Computed values

formula, space group, functional, density of states within about 0.2 eV of the Fermi level [states/eV per atom], mean Fermi velocity [10⁵ m/s]
NbS, #187, DFT (PBEsol), 0.595, 5.864